Computed values

amorphous SiO₂ surface bearing 4.1 OH groups per nm², reaction OH* + phenol → OPh* + H2O, at a gas pressure of 10 Pa, in a 1.45 nm² simulation cell
functional: transition-state theory on ωB97M-V//r²SCAN+rVV10
remark: r2SCAN+rVV10 missed its lab check on sticking probabilities; one patch of a glass that a learned potential made; the adsorbed and transition states count from slightly different forms of the surface; the slab has a lower form
activation energy for reaction out of the adsorbed state from the Arrhenius equation at 250 °C: 1.47 eV
log10 k_fwd (k_fwd in s⁻¹, adsorbed reactant) at 250 °C: -0.9